Formula & Symmetry & Case & Theory & Result \\
\hline
B$_4$Pt$_3$Rh & C222 & - & AM05 & density of states within about 0.4 eV of the Fermi energy 0.260 states/eV per atom \\
Ti2SnAsTe2 & P-4m2 & - & rVV10 & density of states within about 0.4 eV of the Fermi energy 0.746 states/eV per atom; maximum phonon frequency at Γ (simulation cell) 236.3 cm^-1 \\
CrIr$_6$Mo$_2$Zn$_3$ & Cmmm & - & BLYP & density of states within about 0.4 eV of the Fermi energy 0.595 states/eV per atom \\
Hf$_2$Pt$_9$Ti & P$\bar{3}$m1 & (0001) in-plane biaxial strain of -2.25%, no out-of-plane cell relaxation & r²SCAN+rVV10 & density of states within about 0.4 eV of the Fermi energy 0.385 states/eV per atom; strain energy E$_s$ 33.55 meV/atom; average in-plane stress (tensile positive) -16.33 GPa \\
Hf3TiSe5Te3 & P3m1 & at 2 GPa & HSE06 hybrid DFT & density of states within about 0.4 eV of the Fermi energy 0.191 states/eV per atom \\
Co2InB2 & Cmmm & - & DFT (PBEsol) & density of states within about 0.4 eV of the Fermi energy 0.523 states/eV per atom; G$_{Hill}$ 61.79 GPa; E$_{VRH}$ 167.8 GPa; maximum phonon frequency at Γ (simulation cell) 877.2 cm^-1; Hill-averaged Poisson ratio 0.357; v$_L$ (polycrystal) 5.756 km s⁻¹ \\
AlB2-type B$_2$V & P6/mmm & - & r2SCAN meta-GGA & density of states within about 0.4 eV of the Fermi energy 0.371 states/eV per atom \\
GeMnSnTe$_4$ & Cm & - & r²SCAN+rVV10 & density of states within about 0.4 eV of the Fermi energy 0.360 states/eV per atom; spin polarization near the Fermi level 11.11 %; largest atomic spin magnetic moment 4.237 Bohr magnetons \\
AsYZr & I4/mmm & - & HSE12 & density of states within about 0.4 eV of the Fermi energy 0.665 states/eV per atom \\
AgF$_8$La$_2$ & C2/m & - & r2SCAN meta-GGA & density of states within about 0.4 eV of the Fermi energy 0.248 states/eV per atom \\
Pt$_2$S$_2$Se$_2$SnTe$_2$ & Cm & - & rVV10 & density of states within about 0.4 eV of the Fermi energy 0.278 states/eV per atom; G$_{Hill}$ 24.70 GPa; E$_{VRH}$ 62.47 GPa; maximum phonon frequency at Γ (simulation cell) 264.9 cm^-1; ΔH$_{mix}$ relative to SnPt$_2$S$_2$Se$_4$ (C2/m) and SnPt$_2$S$_2$Te$_4$ (C2/m) 8.228 meV/atom; Hill-averaged Poisson ratio 0.265 \\
CSi$_5$ & P$\bar{6}$m2 & -1% axial strain in the [1$\bar{1}$00] direction & r2SCAN meta-GGA & density of states within about 0.4 eV of the Fermi energy 0.110 states/eV per atom; strain energy E$_s$ 0.768 meV/atom; uniaxial stress (tension positive) -1.513 GPa \\